{"compound": "Ti5NbIr6", "space_group": "Immm", "system": "on the lattice of Ti5NbCo6", "method": "DFT (PBEsol)", "density of states N(E) averaged over approximately EF ± 0.4 eV [states/eV per atom]": 0.533, "Hill shear modulus [GPa]": 162.1, "aggregate Young's modulus Y (VRH) [GPa]": 435.7, "polycrystalline Poisson's ratio ν (Hill average)": 0.344, "polycrystalline longitudinal elastic wave velocity vl [km s⁻¹]": 6.487, "isotropic aggregate VS [km s⁻¹]": 3.164}
{"compound": "BaCrF6", "space_group": "Fm-3m", "system": "↑↑ spin arrangement", "method": "optPBE-vdW", "density of states N(E) averaged over approximately EF ± 0.4 eV [states/eV per atom]": 0.522, "spin polarisation in the vicinity of the Fermi level [%]": 100, "highest spin magnetic moment among all atomic sites [μB]": 1.907}
{"compound": "Cu4ZnCdAl2Te8", "space_group": "Amm2", "system": "ε_biax = +0.5% in the (001) plane", "method": "r2SCAN meta-GGA", "density of states N(E) averaged over approximately EF ± 0.4 eV [states/eV per atom]": 0.480, "energy difference ΔE with respect to the unstrained lattice [meV per atom]": 0.301, "average of the two in-plane principal stresses (tension taken as positive) [GPa]": 0.232}
{"compound": "Zr8Pt4Zn3Hg", "space_group": "Immm", "method": "r2SCAN-L", "density of states N(E) averaged over approximately EF ± 0.4 eV [states/eV per atom]": 0.945}
{"compound": "In2SbAs", "space_group": "P-6m2", "system": "at 4 GPa", "method": "DFT (PBEsol)", "density of states N(E) averaged over approximately EF ± 0.4 eV [states/eV per atom]": 0.422}
{"compound": "Ag2O", "space_group": "Pnma", "method": "r2SCAN meta-GGA", "density of states N(E) averaged over approximately EF ± 0.4 eV [states/eV per atom]": 0.213}
{"compound": "TiSnNbS6", "space_group": "P-31c", "method": "DFT-LDA", "density of states N(E) averaged over approximately EF ± 0.4 eV [states/eV per atom]": 0.277}
{"compound": "TiNbC", "space_group": "P3m1", "system": "P3m1 atomic arrangement with 25% mixed pairs", "method": "DFT (PBEsol)", "density of states N(E) averaged over approximately EF ± 0.4 eV [states/eV per atom]": 0.769, "energy per atom referenced to the P-3m1-ordered phase with 12% unlike pairs [meV per atom]": 9.281}